Simulation summary

| compound | system | theory | remark | D_0 [eV] |
|---|---|---|---|---|
| the gas-phase dissociation Ge(NH2) → Ge + NH2 | - | CCSD(T)//ωB97X-D3(BJ) | not checked against measurements; an atom's spin-orbit lowering may be too small | 3.61 |
| the gas-phase dissociation La(OMe)3 → La(OMe)2 + OCH3 | - | PBE0-D3(BJ)//ωB97X-D3(BJ) | not checked against measurements | 4.39 |
| gas-phase dissociation Si(GeH3)(OMe)3 → Si(GeH3)(OMe)2 + OCH3 | - | r2SCAN-D4//ωB97X-D3(BJ) | not checked against measurements | 4.71 |
| vapor-phase elimination of atomic Br from MoCl2Br to give MoCl2 | - | r2SCAN-D4//ωB97X-D3(BJ) | not checked against measurements | 3.45 |
| gas-phase dissociation MoO2EtCl → MoO2Cl + C2H5 | - | ωB97M-V//ωB97X-D3(BJ) | not checked against measurements | 2.79 |
| vapor-phase elimination of atomic Cl from Zn(SiCl3)Cl to give Zn(SiCl3) | - | ωB97M-V//ωB97X-D3(BJ) | not checked against measurements | 4.50 |
| the gas-phase dissociation BHMeCl → BHMe + Cl | - | B2GP-PLYP-D3(BJ)//ωB97X-D3(BJ) | not checked against measurements | 5.28 |
| gas-phase dissociation AlMe(nPr) → Al(nPr) + CH3 | - | ωB97M-V//ωB97X-D3(BJ) | not checked against measurements | 1.82 |
| gas-phase dissociation TaCl5(NMe3) → TaCl4(NMe3) + Cl | - | B2GP-PLYP-D3(BJ)//ωB97X-D3(BJ) | not checked against measurements | 3.60 |
| gas-phase dissociation Ru(dmbd)(CO)2 → Ru(dmbd)(CO) + CO | dmbd: 2,3-dimethylbutadiene | r2SCAN-D4//ωB97X-D3(BJ) | not checked against measurements | 2.17 |
| the gas-phase dissociation FeF2(CO)3 → FeF2(CO)2 + CO | - | ωB97M-V//ωB97X-D3(BJ) | not checked against measurements | 0.23 |
| vapor-phase elimination of atomic O from AsO2(OH) to give AsO(OH) | - | r2SCAN-D4//ωB97X-D3(BJ) | not checked against measurements | 3.00 |
| vapor-phase elimination of atomic H from CHCl2I to give CCl2I | - | r2SCAN-D4//ωB97X-D3(BJ) | not checked against measurements | 3.65 |
| vapor-phase elimination of atomic O from RuO2I to give RuOI | - | ωB97M-V//ωB97X-D3(BJ) | not checked against measurements; unsure, as CCSD(T) disagrees; a ground state's spin is unsure | 4.65 |
| vapor-phase elimination of atomic Cl from HfCl2I to give HfClI | - | CCSD(T)//ωB97X-D3(BJ) | not checked against measurements | 5.13 |
| the gas-phase dissociation TeHI → TeH + I | - | CCSD(T)//ωB97X-D3(BJ) | not checked against measurements | 1.51 |
| homolytic cleavage of the Re–Cl bond in gaseous ReCl | - | ωB97M-V//ωB97X-D3(BJ) | not checked against measurements; includes a large, rough spin-orbit shift; a ground state's spin is unsure | 3.38 |
| gas-phase dissociation Ga(EtCp) → Ga + EtCp | - | r2SCAN-D4//ωB97X-D3(BJ) | not checked against measurements | 3.48 |
| gas-phase dissociation MoCp(CO)2 → Mo(CO)2 + Cp | - | B2GP-PLYP-D3(BJ)//ωB97X-D3(BJ) | not checked against measurements; a ground state's spin is unsure | 4.62 |
| gas-phase dissociation MnMe(CO)4 → MnMe(CO)3 + CO | - | B2GP-PLYP-D3(BJ)//ωB97X-D3(BJ) | not checked against measurements; a ground state's spin is unsure | 1.73 |
| vapor-phase elimination of atomic S from CrS2 to give CrS | - | B2GP-PLYP-D3(BJ)//ωB97X-D3(BJ) | not checked against measurements; an electronic state is unsure | 2.71 |
| the gas-phase dissociation BMe2(NH2) → BMe(NH2) + CH3 | - | PBE0-D3(BJ)//ωB97X-D3(BJ) | not checked against measurements | 4.30 |
| TiCl(NH2)3 → TiCl(NH2)2 + NH2 (gas phase) | - | ωB97M-V//ωB97X-D3(BJ) | not checked against measurements | 3.42 |
| gas-phase dissociation MeSH → CH2SH + H | parent molecule: methanethiol | B2GP-PLYP-D3(BJ)//ωB97X-D3(BJ) | not checked against measurements | 3.94 |